Simulation summary

PBE+D3(BJ) predicts that a neutral vacancy on the cadmium sublattice (V_{Cd}) (site 1 of 2) in Cd2MgO4Zn (No. 6) (32-atom cell) has a total magnetization of the cell of 1.998 Bohr magnetons and a maximum local spin moment of 0.288 Bohr magnetons.

HSE06@PBE predicts that InSSbTe2 (No. 160) has a calculated Eg^dir of 1.256 eV.

HSE06@PBE predicts that the (11-20) face of ordered Ga0.5Al0.5P (No. 156) (7.6 Å film) has a conduction band minimum below the vacuum level of 3.61 eV.

DFT (LDA) gives InN5Sc3Y (No. 8) an electron effective mass of 0.37 m0.

DFT (LDA) gives the (010) face of AgCa2Si (No. 38) (3.9 Å film) (remark: doubtful: it includes the strain energy of another functional's geometry) a surface formation energy of 0.80 J/m2.

DFT-PBEsol predicts that a neutral vacancy on the nitrogen sublattice (V_{N}) (next to 6 Ti) in CN2SnTi2 (No. 156) (24-atom cell) has an average displacement of first-nearest-neighbor atoms away from the defect site of 0.083 Å and a maximum atomic displacement in the host lattice of 0.093 Å.

DFT (LDA) predicts that a 2D sheet of AsCd2PSe6 (No. 146) (4 layers) (remark: doubtful) has a conduction band minimum below the vacuum level of 5.38 eV.

DFT-PBEsol gives the (100) face of AgCuS (No. 63) (7.8 Å film) a nearest-neighbor distance averaged over all atoms of 2.261 Å, a slab thickness between the outermost nuclei of 6.634 Å and a closest atom–atom distance of 2.148 Å.

PBE+D3(BJ) gives a 2D sheet of Br12LiNaNb2 (No. 7) (1 layer) a hole effective mass (harmonic mean over directions) of 1.444 m0.

DFT-PBEsol predicts that an iodine substitutional on tellurium (I_{Te}) (next to 3 Be and 1 Cd) in BeCd2Te3 (No. 156) (1 in 12) (remark: doubtful: the moment doesn't fit the electron count, so bands are partly filled on this k-mesh) has a total magnetization of the cell of 0.779 Bohr magnetons and a maximum local spin moment of 0.106 Bohr magnetons.

DFT-PBEsol predicts that the (001) surface of Pt2Mo-type VNi2 (Immm) (3.8 Å film) has a D(E) averaged from about 0.2 eV below to about 0.2 eV above EF of 2.017 states/eV per atom.

PBE+D3(BJ) predicts that a 2D sheet of BiSbTe3 (No. 160) (1 layer) has a hole effective mass (harmonic mean over directions) of 0.357 m0.